Calculated properties

Task: estimate the SOGGA11 result for Sr2Ni2SnSi3 (space group Cm) (remark: doubtful: it includes the strain energy of another functional's geometry).
Answer: energy of mixing from SrNiSi2 and SrNiSn2 in the Cmcm structure 26.19 meV/atom

Q: What does SevenNet-0 (machine-learned potential) give for SrNiSnSi (space group Pm)?
A: The energy of mixing from SrNiSi2 and SrNiSn2 in the Cmcm structure is 57.25 meV/atom.